| compound | symmetry | functional | result |
|---|---|---|---|
| NaAmP2S6 | P-1, no. 2 | DFT (r2SCAN) | me* (DOS) 6.3 m_e; CB effective density of states at 300 K 4e+20 per cm³; energy difference from the first conduction band to the next with the same spin 0.00 eV; energy separation to the opposite-spin conduction band minimum 2.59 eV; hole effective mass mh* 3.0 m_e; DOS effective mass m*_DOS (holes) 2.5 m_e |
| GeH3SCl3 | Cm, no. 8 | r2SCAN+rVV10 | me* (DOS) 1.4 m_e; CB effective density of states at 300 K 4.3e+19 per cm³; energy difference between the first and second conduction bands 0.00 eV; hole effective mass mh* 0.31 m_e; DOS effective mass m*_DOS (holes) 0.30 m_e; valence band effective density of states Nv at 300 K 4.2e+18 per cm³ |
| Cs3KPo2O6 | P-3m1, no. 164 | r2SCAN+rVV10 | me* (DOS) 2.2 m_e; CB effective density of states at 300 K 8e+19 per cm³; energy difference between the first and second conduction bands 0.63 eV; hole effective mass mh* 6.8 m_e; DOS effective mass m*_DOS (holes) 9.5 m_e; valence band effective density of states Nv at 300 K 7.4e+20 per cm³ |
| Bi6ZrO8(PO4)2 | C2, no. 5 | DFT (r2SCAN) | me* (DOS) 0.70 m_e; CB effective density of states at 300 K 1.5e+19 per cm³; energy difference between the first and second conduction bands 0.50 eV; hole effective mass mh* 3.2 m_e; DOS effective mass m*_DOS (holes) 3.8 m_e; valence band effective density of states Nv at 300 K 1.9e+20 per cm³ |